DFT results

Formula  Space group  System  lab value  Functional  Remark  Surface formation energy [J/m²]
iron nickel boride FeNiB₂  P2₁/m  (010) surface, thickness t = 7.5 Å  -  DFT (PBEsol)  doubtful  3.30
PdPTe  Cm  (010) surface, 5.4 Å film  -  DFT-LDA  -  0.87
tungsten monocarbide (WC)  P6₃mc  (112̄0) surface, thickness t = 9.4 Å  WC (P-6m2): mean surface energy = 2.8 J/m²  r2SCAN meta-GGA  -  2.16
Mn-Fe-Co compound MnFe₂Co₂  C2/m  (001) surface, thickness t = 4.4 Å  -  DFT (PBEsol)  -  2.96
(100)-oriented delta-dinickel silicide surface  -  thickness t = 5.0 Å  -  DFT (PBE)  -  1.77
(112̄0)-oriented GaIn₂Te₂Se surface  P3m1  thickness t = 6.3 Å  -  r2SCAN meta-GGA  -  0.29
(001)-oriented Nb₃CN₂ surface  Immm  thickness t = 4.7 Å  -  PET-MAD-S 1.6 (machine-learned potential)  -  2.24
(112̄0)-oriented GaInAsSb surface  P3m1  thickness t = 4.3 Å  -  r2SCAN meta-GGA  doubtful: it includes the strain energy of another functional's geometry  0.31
GaAlAs2  Pmn21  (100) surface, 12.2 Å film  -  DFT (PBE)  -  0.64
(110)-oriented B1 magnesia surface  -  thickness t = 7.5 Å  MgO (Fm-3m): mean surface energy = 1 J/m² (298 K, in vacuum)  LDA (VWN)  doubtful: it includes the strain energy of another functional's geometry  2.48
palladium nickel silicide PdNiSi₂  P2₁/m  (001) surface, thickness t = 11.7 Å  -  DFT (PBEsol)  -  1.93
Mg-Cd compound MgCd  Pmma  (110) surface, thickness t = 4.1 Å  -  DFT (PBE)  -  0.66
magnesium manganese boride Mg₂MnB₆  C2/m  (001) surface, thickness t = 18.6 Å  -  PET-OMat-S (machine-learned potential)  -  1.80
Al-Cu compound Al₂Cu  C2/m  (001) surface, thickness t = 9.0 Å  -  r²SCAN+rVV10  doubtful: it includes the strain energy of another functional's geometry  0.98
(111)-oriented L12 PtFe₃ surface  Pm3̄m  thickness t = 8.6 Å  -  PET-OMat-S (machine-learned potential)  -  1.96
(100)-oriented C54-titanium disilicide surface  -  thickness t = 7.2 Å  -  r2SCAN meta-GGA  doubtful: it includes the strain energy of another functional's geometry  2.14